Computed values

r²SCAN gives a neutral aluminum monovacancy (site 2 of 3) in Ag1 Al4 Pd3 Y2 in P-4m2, tetragonal (30-atom cell, μi = μi(pure element)) an energy of formation of 2.05 eV.
HSE06 predicts that a neutral oxygen interstitial in C3 Ta5 Ti1 in R3, rhombohedral (36-atom cell, μi = μi(pure element)) (remark: doubtful: it includes the strain energy of another functional's geometry) has an energy of formation of -2.68 eV.
r²SCAN predicts that a neutral native fluorine interstitial in F5 Ni1 Sc1 in C2/c, monoclinic (28-atom cell, μi = μi(pure element)) (remark: not the ground state) has an energy of formation of -0.68 eV.
PET-OMat-S (machine-learned potential) predicts that a neutral barium monovacancy (site 1 of 2) in Al1 Ba3 O9 Sn2 in P-3m1, trigonal (30-atom cell, μi = μi(pure element)) has an energy of formation of 8.67 eV.
LDA gives a neutral sulfur monovacancy (site 5 of 6) in Cd2 S6 Te1 Zn5 in R3m, rhombohedral (42-atom cell, μi = μi(pure element)) an energy of formation of 3.54 eV.
optPBE-vdW gives a neutral native iodine interstitial in Au2 Br1 I1 in Cmme, orthorhombic (32-atom cell, μi = μi(pure element)) (remark: doubtful: it includes the strain energy of another functional's geometry) an energy of formation of 1.44 eV.
HSE06 predicts that a neutral nickel monovacancy in B2 Co1 N2 Ni1 Y2 in P-4m2, tetragonal (32-atom cell, μi = μi(pure element)) (remark: doubtful: it includes the strain energy of another functional's geometry) has an energy of formation of 2.91 eV.
MS-B86bl gives a neutral hydrogen interstitial in Na1 O6 Rb1 Ta2 in P4/mmm, tetragonal (30-atom cell, μi = μi(pure element)) (remark: doubtful: it includes the strain energy of another functional's geometry) an energy of formation of 1.24 eV.
r2SCAN+rVV10 gives a neutral boron monovacancy in B2 Nb3 Ru5 in P4/mbm, tetragonal (40-atom cell, μi = μi(pure element)) an energy of formation of 1.92 eV.
PBEsol gives a neutral niobium monovacancy (site 1 of 3) in Li1 Nb4 O6 in Pmmm, orthorhombic (33-atom cell, μi = μi(pure element)) an energy of formation of 2.82 eV.
r²SCAN gives a neutral germanium monovacancy in Ge1 In1 Pd5 in P4/mmm, tetragonal (28-atom cell, μi = μi(pure element)) an energy of formation of 3.48 eV.
r²SCAN gives a neutral nickel antisite on the sulfur site in nickel(II) sulfate (NiSO4) in Cmcm, orthorhombic (36-atom cell, μi = μi(pure element)) (remark: not the ground state; doubtful) an energy of formation of 6.11 eV.